## Mg1 Ni1 Sr1 Zn2 (Imm2)
r2SCAN results
Ni 3d orbital occupancy per atom: 9.2
occupied Ni 3d band center relative to the Fermi level: -1.48 eV
Zn 3d orbital occupancy per atom: 10
occupied Zn 3d band center relative to the Fermi level: -7.34 eV

## La2 Pd1 Rh4 Sb3 (P-4m2)
r2SCAN results
Pd 4d orbital occupancy per atom: 9.3
occupied Pd 4d band center relative to the Fermi level: -2.72 eV
Sb 5s orbital occupancy per atom: 1.5
occupied Sb 5s band center relative to the Fermi level: -10.24 eV
Sb 5p orbital occupancy per atom: 3.3
occupied Sb 5p band center relative to the Fermi level: -3.86 eV

## Co3 P2 (P-4m2)
r2SCAN results
Co 3d orbital occupancy per atom: 8.0
occupied Co 3d band center relative to the Fermi level: -1.78 eV
P 3p orbital occupancy per atom: 3.6
occupied P 3p band center relative to the Fermi level: -4.99 eV

## La4AuGeO (Cmcm)
r2SCAN results
Ge 4s orbital occupancy per atom: 1.4
occupied Ge 4s band center relative to the Fermi level: -7.93 eV
Ge 4p orbital occupancy per atom: 3.1
occupied Ge 4p band center relative to the Fermi level: -1.78 eV
O 2p orbital occupancy per atom: 4.7
occupied O 2p band center relative to the Fermi level: -5.42 eV

## Hf5AlPb2 (I4/mcm)
r2SCAN results
Hf 5d orbital occupancy per atom: 3.1
occupied Hf 5d band center relative to the Fermi level: -1.62 eV
Al 3p orbital occupancy per atom: 2.4
occupied Al 3p band center relative to the Fermi level: -2.58 eV
Pb 6s orbital occupancy per atom: 1.4
occupied Pb 6s band center relative to the Fermi level: -9.56 eV

## Ca1 Cu1 Pd4 Sn2 (R-3m)
r2SCAN results
Sn 5p orbital occupancy per atom: 2.9
occupied Sn 5p band center relative to the Fermi level: -3.45 eV

## Bi2 Cs2 Na1 Sc1 (Ibam)
r2SCAN+rVV10 results
Bi 6p orbital occupancy per atom: 4.5
occupied Bi 6p band center relative to the valence band maximum: -1.14 eV

## Ni4PdPt4 (I4/mmm)
r2SCAN results
Ni 3d orbital occupancy per atom: 8.7
occupied Ni 3d band center relative to the Fermi level: -2.14 eV
Pd 4d orbital occupancy per atom: 9.3
occupied Pd 4d band center relative to the Fermi level: -3.34 eV
Pt 5d orbital occupancy per atom: 9.0
occupied Pt 5d band center relative to the Fermi level: -3.57 eV

## Cr1 Cs2 S4 Zn1 (Fddd)
r2SCAN+rVV10 results
S 3p orbital occupancy per atom: 4.9
occupied S 3p band center relative to the valence band maximum: -2.35 eV

## Ge3 Rh4 Sc1 Y2 (P-4m2)
r2SCAN results
Ge 4s orbital occupancy per atom: 1.4
occupied Ge 4s band center relative to the Fermi level: -9.40 eV
Ge 4p orbital occupancy per atom: 2.9
occupied Ge 4p band center relative to the Fermi level: -3.53 eV

## N1 Sn1 Sr3 (P-1)
r2SCAN+rVV10 results
Sn 5s orbital occupancy per atom: 1.6
occupied Sn 5s band center relative to the valence band maximum: -6.75 eV
Sn 5p orbital occupancy per atom: 4.0
occupied Sn 5p band center relative to the valence band maximum: -1.34 eV
N 2p orbital occupancy per atom: 4.8
occupied N 2p band center relative to the valence band maximum: -1.72 eV

## C14H12N4O4 (P-1)
r2SCAN+rVV10 results
C 2p orbital occupancy per atom: 2.5
occupied C 2p band center relative to the valence band maximum: -6.06 eV
H 1s orbital occupancy per atom: 0.6
occupied H 1s band center relative to the valence band maximum: -6.40 eV
O 2p orbital occupancy per atom: 4.5
occupied O 2p band center relative to the valence band maximum: -4.70 eV

## LaHfSb (I4/mmm)
r2SCAN+rVV10 results
Sb 5s orbital occupancy per atom: 1.4
occupied Sb 5s band center relative to the Fermi level: -9.84 eV
Sb 5p orbital occupancy per atom: 3.5
occupied Sb 5p band center relative to the Fermi level: -3.17 eV

## In2 Mg2 Sr1 (I4/mmm)
r2SCAN results
In 5s orbital occupancy per atom: 1.5
occupied In 5s band center relative to the Fermi level: -5.53 eV
In 5p orbital occupancy per atom: 3.3
occupied In 5p band center relative to the Fermi level: -1.61 eV

## ordered Ta0.5Nb0.5S2 (P-6m2)
r2SCAN+rVV10 results
Ta 5d orbital occupancy per atom: 3.8
Nb 4d orbital occupancy per atom: 4.0
S 3p orbital occupancy per atom: 4.4
occupied S 3p band center relative to the Fermi level: -3.25 eV

## Ba2 Ge2 Sr1 Zn2 (R-3m)
r2SCAN+rVV10 results
Ge 4p orbital occupancy per atom: 4.3
occupied Ge 4p band center relative to the Fermi level: -2.16 eV

## Ag1 In1 S5 Zn3 (P1)
r2SCAN results
Ag 4d orbital occupancy per atom: 9.8
occupied Ag 4d band center relative to the valence band maximum: -2.59 eV
Zn 3d orbital occupancy per atom: 10
occupied Zn 3d band center relative to the valence band maximum: -6.40 eV
In 5s orbital occupancy per atom: 0.9
occupied In 5s band center relative to the valence band maximum: -6.87 eV

## Ag2ZnNiF6 (P-1)
r2SCAN+U results
Ag 4d orbital occupancy per atom: 10
occupied Ag 4d band center relative to the valence band maximum: -0.42 eV
Zn 3d orbital occupancy per atom: 10
occupied Zn 3d band center relative to the valence band maximum: -3.87 eV
Ni 3d orbital occupancy per atom: 8.1
occupied Ni 3d band center relative to the valence band maximum: -2.28 eV

## Cu14 Pd1 Zn1 (Amm2)
r2SCAN results
Pd 4d orbital occupancy per atom: 9.5
occupied Pd 4d band center relative to the Fermi level: -3.41 eV
Cu 3d orbital occupancy per atom: 9.8
occupied Cu 3d band center relative to the Fermi level: -2.93 eV
Zn 3d orbital occupancy per atom: 10
occupied Zn 3d band center relative to the Fermi level: -7.63 eV

## Ti2VGa2 (P4/mbm)
r2SCAN results
Ti 3d orbital occupancy per atom: 2.9
occupied Ti 3d band center relative to the Fermi level: -1.55 eV
V 3d orbital occupancy per atom: 3.8
occupied V 3d band center relative to the Fermi level: -1.51 eV
Ga 4s orbital occupancy per atom: 1.1
occupied Ga 4s band center relative to the Fermi level: -6.95 eV

## Co6 Ga6 Hf1 (Immm)
r2SCAN results
Hf 5d orbital occupancy per atom: 3.2
occupied Hf 5d band center relative to the Fermi level: -2.93 eV
Co 3d orbital occupancy per atom: 7.8
occupied Co 3d band center relative to the Fermi level: -2.83 eV
Ga 4s orbital occupancy per atom: 1.1
occupied Ga 4s band center relative to the Fermi level: -7.19 eV

## Cu2 Ga4 Rh1 Sr1 (R-3m)
r2SCAN results
Ga 4p orbital occupancy per atom: 2.4
occupied Ga 4p band center relative to the Fermi level: -3.37 eV

## Ag1 Ir1 O8 S2 (C2/m)
r2SCAN results
O 2p orbital occupancy per atom: 4.8
occupied O 2p band center relative to the valence band maximum: -5.14 eV

## F6 Fe1 (C2/c)
r2SCAN+U+rVV10 results
Fe 3d orbital occupancy per atom: 5.5
occupied Fe 3d band center relative to the valence band maximum: -5.67 eV
F 2p orbital occupancy per atom: 5.3
occupied F 2p band center relative to the valence band maximum: -2.62 eV

## C28H28CoN2O6 (P-1)
r2SCAN+rVV10 results
C 2p orbital occupancy per atom: 2.6
occupied C 2p band center relative to the valence band maximum: -6.25 eV
O 2p orbital occupancy per atom: 4.7
occupied O 2p band center relative to the valence band maximum: -5.14 eV

## AcPO4 (P21/c)
r2SCAN results
Ac 6d orbital occupancy per atom: 1.0
occupied Ac 6d band center relative to the valence band maximum: -3.09 eV
Ac 5f orbital occupancy per atom: 0.4
occupied Ac 5f band center relative to the valence band maximum: -2.48 eV
P 3p orbital occupancy per atom: 1.0
occupied P 3p band center relative to the valence band maximum: -4.70 eV

## V2MoSe2S4 (P3m1)
r2SCAN+rVV10 results
S 3p orbital occupancy per atom: 4.4
occupied S 3p band center relative to the Fermi level: -3.45 eV

## Bi3 Mg2 Ni3 V1 (Cc)
r2SCAN results
Bi 6p orbital occupancy per atom: 4.1
occupied Bi 6p band center relative to the valence band maximum: -3.52 eV

## LaCoRuSi2 (I-4m2)
r2SCAN results
La 5d orbital occupancy per atom: 2.2
occupied La 5d band center relative to the Fermi level: -2.91 eV
La 4f orbital occupancy per atom: 0.2
occupied La 4f band center relative to the Fermi level: -2.07 eV
Co 3d orbital occupancy per atom: 8.0
occupied Co 3d band center relative to the Fermi level: -1.80 eV

## Hf6NiRh5 (Immm)
r2SCAN results
Hf 5d orbital occupancy per atom: 2.9
occupied Hf 5d band center relative to the Fermi level: -3.18 eV
Ni 3d orbital occupancy per atom: 8.8
occupied Ni 3d band center relative to the Fermi level: -2.26 eV
Rh 4d orbital occupancy per atom: 8.3
occupied Rh 4d band center relative to the Fermi level: -3.46 eV

## SrScInCl6 (P-31c)
r2SCAN+rVV10 results
Sc 3d orbital occupancy per atom: 1.5
In 5s orbital occupancy per atom: 2.0
occupied In 5s band center relative to the valence band maximum: -1.89 eV
In 5p orbital occupancy per atom: 0.7
Cl 3p orbital occupancy per atom: 5.6
occupied Cl 3p band center relative to the valence band maximum: -2.88 eV

## O5 Ru2 (C2/c)
r2SCAN results
Ru 4d orbital occupancy per atom: 5.6
occupied Ru 4d band center relative to the Fermi level: -4.49 eV
O 2p orbital occupancy per atom: 4.7
occupied O 2p band center relative to the Fermi level: -4.20 eV